Fe8MoNb2W (P3m1)
functional: PET-OMat-S (machine-learned potential)
B0: 156 GPa

AlAu6GaH12 (R-3m)
functional: DFT (PBEsol)
enthalpy of formation: 0.41 eV/atom

ReSe4Ti (P-6m2)
functional: PBE+D3(BJ)
enthalpy of formation: -0.57 eV/atom

tetragonal lanthanum oxide fluoride (P4/nmm)
functional: hybrid DFT (HSE06)
calculated minimum direct energy gap: 6.609 eV

C2La3Sc3Tl2 (P-4m2), (001) in-plane biaxial strain of +3%
functional: DFT (PBEsol)
calculated energy gap: 0.00 eV

AsCa2O6V (Cmc2_1)
functional: PBE+U
max. atomic spin moment ms: 1.860 Bohr magnetons

bcc elemental thallium
functional: DFT (r2SCAN)
remark: doubtful
DOS within ~0.2 eV of EF: 0.437 states/eV per atom

Pb3C2Ge (P3m1)
functional: DFT (r2SCAN)
cell volume per atom: 22.8 Å^3/atom